DFT results

Au₄In₇Sb in Amm2 was studied in rVV10, where its density of states within about 0.4 eV of the Fermi energy equals 0.324 states/eV per atom. Si2CGe in P3m1 (+1.5% biaxial strain in the (0001) plane) was studied in RPBE, where its density of states within about 0.4 eV of the Fermi energy equals 0.155 states/eV per atom. Nb₅MoC₃B₃ in P3m1 (pressure: 7.5 GPa) was studied in DFT (PBE), where its density of states within about 0.4 eV of the Fermi energy equals 0.428 states/eV per atom. Within DFT (LDA), Ti₅SnN₆ in C2/m (biaxial ε∥ = +3%, (001) plane) is found to have a density of states within about 0.4 eV of the Fermi energy of 0.513 states/eV per atom. Within r²SCAN+SOC, ZrTa2C3 in P21/m is found to have a density of states within about 0.4 eV of the Fermi energy of 0.275 states/eV per atom. Within r²SCAN+D3(BJ), Na₉Sn₄ in Cmcm (applied [010]–[001] shear of +1.5%) is found to have a density of states within about 0.4 eV of the Fermi energy of 0.282 states/eV per atom. tungsten diphosphide in Pa3̄ was studied in DFT (r2SCAN), where its density of states within about 0.4 eV of the Fermi energy equals 1.231 states/eV per atom and its total energy with respect to the C2/m structure equals 771.7 meV per atom. Within DFT (PBE), zirconium diarsenide in Pnma (applied [100]–[010] shear of +4.5%) is found to have a density of states within about 0.4 eV of the Fermi energy of 0.208 states/eV per atom, a strain energy of 12.38 meV per atom and a shear stress of 4.445 GPa. Within DFT (PBEsol), Co₆HfZr₂Si₆ in C2/m (biaxial ε∥ = -1.6%, (001) plane) is found to have a density of states within about 0.4 eV of the Fermi energy of 0.534 states/eV per atom, a strain energy of 8.861 meV per atom and an average in-plane stress (tensile positive) of -6.989 GPa. Within DFT (LDA), SbB₂N₃ in P6̄m2 is found to have a density of states within about 0.4 eV of the Fermi energy of 0.207 states/eV per atom. Within revTPSS, lead palladium oxide in Imma is found to have a density of states within about 0.4 eV of the Fermi energy of 0.074 states/eV per atom. CoNi₃Si₂ in Pmc2₁ (applied [100]–[010] shear of +4.5%) was studied in DFT (LDA), where its density of states within about 0.4 eV of the Fermi energy equals 0.494 states/eV per atom, its strain energy equals 6.195 meV per atom and its shear stress equals 4.259 GPa.